Calculated properties

Formula, Symmetry, System, Functional, Result, measured
chromium gallium vanadium oxide CrGaV₂O₈, C2/m, -, DFT (PBEsol), lowest ω_opt(Γ) (< 0 if imaginary) 162.3 cm-1, -
Ti3Ir2CuGaAl2, Amm2, -, DFT (PBEsol), lowest ω_opt(Γ) (< 0 if imaginary) 91.79 cm-1, -
MgCrF6, R-3, -, DFT (PBEsol), lowest ω_opt(Γ) (< 0 if imaginary) 79.41 cm-1, -
Ta2Mo3C2N3, P3m1, -, SevenNet-l3i5 (machine-learned potential), lowest ω_opt(Γ) (< 0 if imaginary) 62.92 cm-1, -
intermetallic VPd₂, Immm, "-2.4% uniaxial strain along [001], other dimensions held", DFT (PBEsol), lowest ω_opt(Γ) (< 0 if imaginary) 147.2 cm-1, -
skippenite (Bi2Se2Te), R-3m, at 1.5 GPa, rev-vdW-DF2, "lowest ω_opt(Γ) (< 0 if imaginary) 44.68 cm-1; isotropic average of the lattice thermal conductivity tensor at 300 K 2.353 W m-1 K-1; in-plane (⊥ c) lattice thermal conductivity at 300 K 2.647 W m-1 K-1; c-axis component of the lattice thermal conductivity tensor at 300 K 1.765 W m-1 K-1; mean phonon thermal conductivity κph at 300 K, excluding phonon-isotope scattering 2.371 W m-1 K-1", "Bi2Se2Te (R-3m): thermal conductivity = 1.45 W/(m K) (n-type), thermal conductivity = 1.45 W/(m K) (n-type, conductivity 8.3e4 S/m)"
cadmium arsenide CdAs₂, I4₁22, -1.6% uniaxial strain along [001], DFT (PBEsol), lowest ω_opt(Γ) (< 0 if imaginary) 46.71 cm-1, -
Zr₄GaN₂S, P-6m2, -, SevenNet-0 (machine-learned potential), lowest ω_opt(Γ) (< 0 if imaginary) 58.33 cm-1, -
ZrTi2O6, Cm, at 10 GPa, r2SCAN+D3(BJ), lowest ω_opt(Γ) (< 0 if imaginary) 128.5 cm-1; direction-averaged optical dielectric constant 5.426; polarization-averaged long-wavelength refractive index 2.329, -
CdGa₄P₄Se, R3m, -, r2SCAN meta-GGA, lowest ω_opt(Γ) (< 0 if imaginary) 37.36 cm-1; in-plane (⊥ c) lattice thermal conductivity at 300 K 19.48 W m-1 K-1, -
barium titanium oxide Ba₃Ti₂O₇, Fmm2, "-2.25% uniaxial strain along [010], other dimensions held", r2SCAN meta-GGA, lowest ω_opt(Γ) (< 0 if imaginary) 80.64 cm-1; direction-averaged optical dielectric constant 4.916; polarization-averaged long-wavelength refractive index 2.217, -
intermetallic VNi, P2₁/m, -1.6% uniaxial strain along [010], SevenNet-l3i5 (machine-learned potential), lowest ω_opt(Γ) (< 0 if imaginary) 102.4 cm-1, -